DFT results

## ScNiRuSn (space group F-43m)
r²SCAN results
shear modulus: 70.7 GPa
modulus of elasticity in tension: 184 GPa
ν: 0.30
ρ: 8.50 g/cc
bulk modulus B: 156 GPa
universal anisotropy factor A_U: 0.29

## Cs4Zn3F10 (space group #64)
r²SCAN results
shear modulus: 16.1 GPa
modulus of elasticity in tension: 42.5 GPa
ν: 0.32
ρ: 4.91 g/cc
bulk modulus B: 38.5 GPa
universal anisotropy factor A_U: 0.05

## ScUO4 (space group #14)
r²SCAN+U results
shear modulus: 70.4 GPa
modulus of elasticity in tension: 185 GPa
ν: 0.31
ρ: 7.03 g/cc
bulk modulus B: 155 GPa
universal anisotropy factor A_U: 2.1

## Zn3BeO4 (space group #31)
r²SCAN results
shear modulus: 60.4 GPa
modulus of elasticity in tension: 162 GPa
ν: 0.34
ρ: 5.41 g/cc
bulk modulus B: 165 GPa
universal anisotropy factor A_U: 0.11

## La6Sb4O12Se3 (space group Fd-3m)
r²SCAN results
shear modulus: 35.5 GPa
modulus of elasticity in tension: 94.1 GPa
ν: 0.32
ρ: 6.26 g/cc
bulk modulus B: 89.2 GPa
universal anisotropy factor A_U: 0.01

## C14H18N4O4S2 (space group #2)
r²SCAN+rVV10 results
shear modulus: 5.3 GPa
modulus of elasticity in tension: 14.0 GPa
ν: 0.32
ρ: 1.46 g/cc
bulk modulus B: 12.6 GPa
universal anisotropy factor A_U: 3.0

## Sc3Rh2Al (space group P4/mmm)
r²SCAN results
shear modulus: 48.7 GPa
modulus of elasticity in tension: 128 GPa
ν: 0.32
ρ: 5.82 g/cc
bulk modulus B: 116 GPa
universal anisotropy factor A_U: 0.71

## KEu2I5 (space group P21/c)
r²SCAN+rVV10 results
shear modulus: 11.0 GPa
modulus of elasticity in tension: 28.2 GPa
ν: 0.28
ρ: 5.28 g/cc
bulk modulus B: 21.0 GPa
universal anisotropy factor A_U: 0.18